Simulation summary

| crystal | symmetry | theory | result |
|---|---|---|---|
| Fe1 Rh5 Ti2 | Pbam, #55 | r2SCAN meta-GGA | ⟨q_Bader⟩(Ti) 1.54 e; ⟨q_Bader⟩(Fe) 0.58 e; ⟨q_Bader⟩(Rh) -0.73 e |
| Mg1 Pt1 Ru1 Sn1 | Pmmm, #47 | r2SCAN meta-GGA | ⟨q_Bader⟩(Mg) 1.63 e; ⟨q_Bader⟩(Ru) -0.80 e; ⟨q_Bader⟩(Pt) -1.42 e; ⟨q_Bader⟩(Sn) 0.59 e |
| C11H14N4O7 | P-1, #2 | r2SCAN+rVV10 | ⟨q_Bader⟩(C) 0.23 e; ⟨q_Bader⟩(H) 0.13 e; ⟨q_Bader⟩(O) -0.60 e; ⟨q_Bader⟩(N) -0.02 e |
| Rb2CuCl3 | Pnma | r2SCAN+rVV10 | ⟨q_Bader⟩(Rb) 0.85 e; ⟨q_Bader⟩(Cu) 0.60 e; ⟨q_Bader⟩(Cl) -0.77 e |
| Nb5 Ta2 W1 | I4/mmm, #139 | r2SCAN meta-GGA | ⟨q_Bader⟩(Ta) -0.08 e; ⟨q_Bader⟩(Nb) 0.23 e; ⟨q_Bader⟩(W) -1.00 e |
| I3 K1 O13 V2 | Ima2, #46 | r2SCAN meta-GGA | ⟨q_Bader⟩(K) 0.92 e; ⟨q_Bader⟩(V) 2.34 e; ⟨q_Bader⟩(I) 2.73 e; ⟨q_Bader⟩(O) -1.06 e |
| B8 Ba1 Cu8 O24 Sr3 | P222, #16 | r2SCAN+U | ⟨q_Bader⟩(Ba) 1.66 e; ⟨q_Bader⟩(Sr) 1.69 e; ⟨q_Bader⟩(Cu) 1.18 e; ⟨q_Bader⟩(B) 2.41 e; ⟨q_Bader⟩(O) -1.48 e |
| Hf3Ti2Zn3 | Immm | r2SCAN meta-GGA | ⟨q_Bader⟩(Hf) 0.75 e; ⟨q_Bader⟩(Ti) 0.64 e; ⟨q_Bader⟩(Zn) -1.18 e |
| Cu2 Hf1 In2 Pd2 Zr1 | P-4m2, #115 | r2SCAN meta-GGA | ⟨q_Bader⟩(Hf) 1.63 e; ⟨q_Bader⟩(Zr) 1.58 e; ⟨q_Bader⟩(Pd) -1.20 e; ⟨q_Bader⟩(Cu) -0.53 e; ⟨q_Bader⟩(In) 0.12 e |
| La2SiBC | P21/m | r2SCAN meta-GGA | ⟨q_Bader⟩(La) 1.51 e; ⟨q_Bader⟩(Si) -0.85 e; ⟨q_Bader⟩(B) 0.03 e; ⟨q_Bader⟩(C) -2.21 e |
| Ag1 Cu3 In1 | C2/m, #12 | r2SCAN meta-GGA | ⟨q_Bader⟩(Cu) -0.09 e; ⟨q_Bader⟩(Ag) -0.05 e; ⟨q_Bader⟩(In) 0.32 e |
| Co1 Nb2 Pt1 | P4/mmm, #123 | r2SCAN meta-GGA | ⟨q_Bader⟩(Nb) 0.97 e; ⟨q_Bader⟩(Co) -0.33 e; ⟨q_Bader⟩(Pt) -1.61 e |
| Ta1 Te2 | Pnma, #62 | r2SCAN+rVV10 | ⟨q_Bader⟩(Ta) 1.13 e; ⟨q_Bader⟩(Te) -0.57 e |
| Au4 In1 Sn3 | P2/c, #13 | r2SCAN meta-GGA | ⟨q_Bader⟩(Au) -0.77 e; ⟨q_Bader⟩(In) 0.77 e; ⟨q_Bader⟩(Sn) 0.78 e |
| Br6 K2 U1 | P-31m, #162 | r2SCAN+rVV10 | ⟨q_Bader⟩(K) 0.85 e; ⟨q_Bader⟩(U) 2.23 e; ⟨q_Bader⟩(Br) -0.65 e |
| Ag1 Au1 Ca4 N2 | Amm2, #38 | r2SCAN meta-GGA | ⟨q_Bader⟩(Ca) 1.40 e; ⟨q_Bader⟩(Ag) -0.67 e; ⟨q_Bader⟩(Au) -0.97 e; ⟨q_Bader⟩(N) -1.98 e |